Simulation summary

zinc-blende BeSe (space group F-43m)
functional: PET-OMat-S+D3(BJ) (machine-learned potential)
orientation-averaged phonon thermal conductivity at 300 K: 127.0 W/m-K
isotopically pure lattice thermal conductivity κ_pure at 300 K, averaged over x, y and z: 325.4 W/m-K

rhombohedral SnGeSeTe (space group R3m, rhombohedral), at 0.5 GPa
functional: PET-OMat-S (machine-learned potential)
orientation-averaged phonon thermal conductivity at 300 K: 1.818 W/m-K
lattice thermal conductivity perpendicular to the c axis at 300 K: 2.034 W/m-K
phonon thermal conductivity along the c-axis at 300 K: 1.386 W/m-K
isotopically pure lattice thermal conductivity κ_pure at 300 K, averaged over x, y and z: 1.840 W/m-K